DFT results

SiO2(101) surface (α-cristobalite) bearing 4.9 OH/nm² as single silanols, reaction O-Mn(C5H5)* + H2S → O-Mn(SH)* + CpH (co-reactant's ligand exchange; following O-H* + MnCp2 → O-Mn(C5H5)* + CpH; the grafted Mn is bonded to one O and one OH of the surface), 1.63 nm² supercell; HSE06-D3(BJ)//r²SCAN+rVV10 (remark: not checked against measurements; the reference surface isn't in its lowest form; the reference surface relaxed to a lower form); binding energy before reaction (negative if bound): -0.51 eV; reaction energy with both reactants and products at infinite separation: -0.16 eV; E(adsorbed products) − E(separated reactants), before desorption: -0.94 eV; desorption energy of the gaseous product: 0.77 eV
SiO2 on (110)-oriented Si0.75Ge0.25 strained to match the silicon lattice, O atom (bonded to 2 Si at 1.62 Å with an angle of 141°; 2.0 Å from the defect's centre; 1.8 Å into the amorphous SiO2 from the interface) at a Si dangling bond (backed by two O and one Si) with added F (charge 0; 1.7 Å into the amorphous SiO2 from the interface) in a stack; PBEsol ΔSCF on HSE06 geometries (remark: atoms' shifts narrowly missed their lab check; one small model of the interface); O 1s core-level shift (CLS) referenced to the same atom in the defect-free cell: 0.18 eV; initial-state O 1s binding energy shift relative to the same atom in the defect-free structure: 0.13 eV; screening part of the defect-induced O 1s core-level shift (same atom, with vs. without the defect): 0.05 eV